crystal	symmetry	system	method	average hole effective mass (G0W0) [mₑ]
langasite-type Ca3Al3NbSi2O14	-	-	G₀W₀@r2SCAN, with spin-orbit coupling where it matters, averaged at 300 K, over all directions	2.52
wurtzite beryllium telluride	-	-	G₀W₀@r2SCAN, with spin-orbit coupling where it matters, averaged at 300 K, over all directions	0.364
lithium metaarsenate	C2/c	start: r²SCAN, carriers: holes	G₀W₀@r2SCAN, with spin-orbit coupling where it matters, averaged at 300 K, over all directions	4.70
LiSrBi	Pnma	-	G₀W₀@r2SCAN, with spin-orbit coupling where it matters, averaged at 300 K, over all directions	0.209